Calculated properties

initially clean Si(100)-p(2×2) with buckled dimers after adsorption of 10.2 S atoms per nm², 1.18 nm² cell by r2SCAN+rVV10 (remark: a rebuilt layer, which a real surface needn't reach; from a provisional projection) => mean ICOHP of the intact back bonds to Si before the modification (surface Si bonded to 1 S of the added atoms) -5.28 eV, mean ICOHP of the intact back bonds to Si after the modification (surface Si bonded to 1 S of the added atoms) -5.35 eV
α-quartz germania [P3_121, #152], N substituting for O paired with Al substituting for Ge, charge +1, spin 1/2, about C1 symmetry, nucleus: Ge with 4 O at 1.71 to 1.77 Å, 4.21 Å from the atom with the most spin by HSE06 => net spin on the atom (in its Voronoi cell) 0.003 electrons, net s spin on the atom (in its PAW sphere) 0.001 electrons, net p spin on the atom (in its PAW sphere) 0.003 electrons
bare monoclinic HfO2(-111), W atom (in F4W; bonded to 4 F, and to 2 O of the surface) of the adsorbed product of the step WF5* → WF4* + F* (earlier: WF6 dissociates at its bond to F), coverage 0.76 per nm² by PBEsol ΔSCF on r2SCAN+rVV10 geometries (remark: its lab check passed, but had no case like this; its calibration, in a metal, may not carry over; the product may have lower forms; less sure, as electrons probably drifted into a level that the hole pulls down; less sure for a transition metal in a compound) => core-level W 4f7/2 binding energy (from the vacuum level of the adsorbate-free surface, calibrated to one measured line) 41.18 eV
Ge(100)-(2×1), with one SH and one H on each dimer, and every SH on the same side of the row, band of the Mo-O stretch of O bonded to Mo (the higher in wavenumber of 2 such; one mode per cell) at the reacting site after the step S-H* + MoO2Cl2 → S-MoO2Cl* + HCl, 1.3 nm² cell by r2SCAN+rVV10 (remark: not checked against measurements; the product may have lower forms) => infrared intensity (per cell, field normal to the surface) 44 km/mol